At the r²SCAN+U level, Sr3CoRuO6 [C2/c, #15] (at a temperature of 300 K) shows an upper cut-off frequency enclosing 50% of the integrated spectral thermal conductivity κ(ω) of 58 cm^-1 and an upper cut-off frequency enclosing 90% of the integrated spectral thermal conductivity κ(ω) of 164 cm^-1.
According to r2SCAN, Ti8ON7 [Fm-3m, #225] (at a temperature of 300 K) has an upper cut-off frequency enclosing 50% of the integrated spectral thermal conductivity κ(ω) of 133 cm^-1 and an upper cut-off frequency enclosing 90% of the integrated spectral thermal conductivity κ(ω) of 203 cm^-1.
At the r²SCAN+rVV10 level, Cd4BeTe5 [I-4, #82] (at a temperature of 300 K) shows an upper cut-off frequency enclosing 50% of the integrated spectral thermal conductivity κ(ω) of 21 cm^-1 and an upper cut-off frequency enclosing 90% of the integrated spectral thermal conductivity κ(ω) of 50 cm^-1.
According to r2SCAN, Ta2RuPtSn2 [I-42d, #122] (at a temperature of 600 K) has an upper cut-off frequency enclosing 50% of the integrated spectral thermal conductivity κ(ω) of 55 cm^-1 and an upper cut-off frequency enclosing 90% of the integrated spectral thermal conductivity κ(ω) of 123 cm^-1.
At the r2SCAN level, Cd3BeS4 [P-43m, #215] (at a temperature of 600 K) shows an upper cut-off frequency enclosing 50% of the integrated spectral thermal conductivity κ(ω) of 36 cm^-1 and an upper cut-off frequency enclosing 90% of the integrated spectral thermal conductivity κ(ω) of 84 cm^-1.
At the r²SCAN+rVV10 level, Zr2SeS3 [C2/m, #12] (at a temperature of 300 K) shows an upper cut-off frequency enclosing 50% of the integrated spectral thermal conductivity κ(ω) of 40 cm^-1 and an upper cut-off frequency enclosing 90% of the integrated spectral thermal conductivity κ(ω) of 115 cm^-1.
According to r2SCAN, PtSnSe [P213, #198] (at a temperature of 300 K) has an upper cut-off frequency enclosing 50% of the integrated spectral thermal conductivity κ(ω) of 44 cm^-1 and an upper cut-off frequency enclosing 90% of the integrated spectral thermal conductivity κ(ω) of 82 cm^-1.
At the r2SCAN level, Ba2LaAsO6 [Fm-3m] (at 300 K) shows an upper cut-off frequency enclosing 50% of the integrated spectral thermal conductivity κ(ω) of 84 cm^-1 and an upper cut-off frequency enclosing 90% of the integrated spectral thermal conductivity κ(ω) of 210 cm^-1.
At the r2SCAN level, MgBe2P2 [P-3m1, #164] (at a temperature of 600 K) shows an upper cut-off frequency enclosing 50% of the integrated spectral thermal conductivity κ(ω) of 142 cm^-1 and an upper cut-off frequency enclosing 90% of the integrated spectral thermal conductivity κ(ω) of 282 cm^-1.
At the r2SCAN level, Ac2BiIrO8 [P-1, #2] (at a temperature of 600 K) shows an upper cut-off frequency enclosing 50% of the integrated spectral thermal conductivity κ(ω) of 45 cm^-1 and an upper cut-off frequency enclosing 90% of the integrated spectral thermal conductivity κ(ω) of 177 cm^-1.
At the r²SCAN+rVV10 level, Sr2SnSbAs [P21/m, #11] (at a temperature of 600 K) shows an upper cut-off frequency enclosing 50% of the integrated spectral thermal conductivity κ(ω) of 29 cm^-1 and an upper cut-off frequency enclosing 90% of the integrated spectral thermal conductivity κ(ω) of 79 cm^-1.
According to r²SCAN+rVV10, K2NaBP2 [C2/m, #12] (at a temperature of 300 K) has an upper cut-off frequency enclosing 50% of the integrated spectral thermal conductivity κ(ω) of 46 cm^-1 and an upper cut-off frequency enclosing 90% of the integrated spectral thermal conductivity κ(ω) of 124 cm^-1.